Calculated properties

Within DFT-PBE, InAl$_{5}$P$_{6}$ in #8 is found to have a lattice constant a of 20.46 Å, a lattice constant b of 3.935 Å, a lattice constant c of 6.463 Å, a density of 2.780 g/cm³, a mean distance to the nearest neighbour of 2.392 Å and a β of the conventional cell of 90.04 °.
Within DFT-PBE, Na2MnCoAs2 in P-4m2 (remark: doubtful) is found to have a lattice constant a of 3.963 Å, a lattice constant c of 7.093 Å, a density of 4.617 g/cm³ and a mean distance to the nearest neighbour of 2.621 Å.